With r²SCAN+rVV10, we obtain for the ordered K1.5Na0.5Se (010) surface (space group Ibam) an ionization potential (IP) of 3.45 eV.
With r2SCAN, we obtain for a (001) slab of barium zinc oxide BaZn2O3 (space group Cmcm) an ionization potential (IP) of 4.97 eV.
Calculations on a (001) slab of silver mercury indium selenide AgHg2InSe4 (space group I-42m) with r²SCAN+rVV10 yield an ionization potential (IP) of 5.52 eV.
Calculations on the trirutile MgO6Ta2 (110) surface with r²SCAN+rVV10 yield an ionization potential (IP) of 7.96 eV.
With r2SCAN, we obtain for the beta-B3Si (110) surface an ionization potential (IP) of 5.05 eV.
With r2SCAN, we obtain for the (101) surface of Sr2MgGe2O7 (space group P-421m) an ionization potential (IP) of 5.64 eV.
With r2SCAN, we obtain for a (100) slab of potassium copper phosphide K2CuP (space group Cmcm) an ionization potential (IP) of 1.46 eV.
Calculations on a (110) slab of yttrium gallium oxide Y3GaO6 (space group Cmc2_1) with r2SCAN yield an ionization potential (IP) of 5.60 eV.
With r²SCAN+rVV10, we obtain for the Bi2STe2 (0001) surface (space group R-3m) an ionization potential (IP) of 5.49 eV.
Calculations on the BF5Li2 (001) surface (space group I4_1/amd) with r2SCAN yield an ionization potential (IP) of 8.04 eV.
With r2SCAN, we obtain for a (11-20) slab of lithium magnesium fluoride LiMgF3 (space group R3c) an ionization potential (IP) of 8.78 eV.
Calculations on a (010) slab of titanium tin oxide Ti3Sn7O20 (space group Cmmm) with r2SCAN yield an ionization potential (IP) of 7.60 eV.
With r2SCAN, we obtain for the (100) surface of CdGeN2 (space group Pna21) an ionization potential (IP) of 5.36 eV.
Calculations on a (021) slab of potassium lead telluride K2Pb2Te3 (space group C2/c) with r²SCAN+rVV10 yield an ionization potential (IP) of 3.78 eV.
Calculations on the hexagonal GaO3Y (11-20) surface (space group P6_3cm) with r²SCAN+rVV10 yield an ionization potential (IP) of 6.13 eV.
With r2SCAN, we obtain for the AsInTeZn (010) surface (space group Pmn2_1) an ionization potential (IP) of 5.20 eV.
Calculations on the GeIn2S (110) surface (space group I-42d) with r²SCAN+rVV10 yield an ionization potential (IP) of 5.01 eV.
With r2SCAN, we obtain for a (001) slab of potassium gadolinium palladium oxide KGdPdO3 (space group C2/m) an ionization potential (IP) of 2.33 eV.
Calculations on a (11-23) slab of titanium oxide Ti8O13 (space group R-3) with r2SCAN yield an ionization potential (IP) of 3.70 eV.
With r2SCAN, we obtain for the ilmenite-type CuO3V (0001) surface (space group R-3) an ionization potential (IP) of 4.83 eV.
Calculations on a (10-14) slab of potassium holmium telluride KHoTe2 (space group R-3m) with r²SCAN+rVV10 (remark: 4f levels left out) yield an ionization potential (IP) of 4.78 eV.
With r²SCAN+rVV10, we obtain for the ordered In0.5Al0.5Bi (110) surface (space group I-42d) an ionization potential (IP) of 4.40 eV.
Calculations on the (11-20) surface of LuScO3 (space group P63cm) with r2SCAN yield an ionization potential (IP) of 5.81 eV.
Calculations on the (0001) surface of TlDyS2 (space group R-3m) with r²SCAN+rVV10 (remark: 4f levels left out) yield an ionization potential (IP) of 4.49 eV.